Calculated properties

With DFT-r2SCAN, we obtain for SrSc2O4 (space group Pnma) (remark: without LO-TO splitting) a top optical phonon of 644 cm⁻¹. Calculations on MnPt3O8 (space group R-3m, #166) with r2SCAN+rVV10 yield a cohesive energy with spin-orbit coupling of 4.52 eV/atom. Calculations on trigonal chromium(III) sulfide with DFT-r2SCAN yield a net moment of 0.3 μB per atom. With DFT-r2SCAN, we obtain for Ta2CrB2 (space group P4/mbm, #127) a resistivity at 300 K of 35 μΩ cm. Calculations on AuSn2As3 (space group Cc) with HSE06 + spin-orbit coupling yield a undoped Seebeck coefficient (third, 300 K) of -24 μV/K, a undoped Seebeck coefficient (third, 600 K) of -63 μV/K and a undoped Seebeck coefficient (third, 900 K) of -81 μV/K. With r2SCAN + spin-orbit coupling, we obtain for holes in Tl2GeS3 (space group P-1) a Seebeck coefficient at 600 K (doping 1e+18 per cm³) of 664 μV/K, a Seebeck coefficient at 600 K (doping 1e+19 per cm³) of 466 μV/K, a Seebeck coefficient at 600 K (doping 1e+20 per cm³) of 273 μV/K and a Seebeck coefficient at 600 K (doping 1e+21 per cm³) of 104 μV/K. Calculations on AgAlP2S6 (space group Fdd2, #43) with DFT-r2SCAN (remark: signs depend on the cell's orientation) yield a Pockels coefficient (r13) of 5.36 pm/V, a Pockels coefficient (r33) of -2.48 pm/V, a Pockels coefficient (r51) of 2.37 pm/V, a Pockels coefficient (r23) of -1.23 pm/V and a Pockels coefficient (r42) of 0.45 pm/V. With DFT-r2SCAN, we obtain for monoclinic InVO4 (space group C2/m) an electronic permittivity of 3.85, an ionic permittivity of 5.73, a refractive index of 1.96, a birefringence of 0.018, a reflectance below the gap of 0.105 and an electronic polarisability of 9.63 Å³ per formula unit.